When Pb2MgGeSe3S (Pmm2) is calculated with PBEsol, the volume is 24.2 Å^3/atom.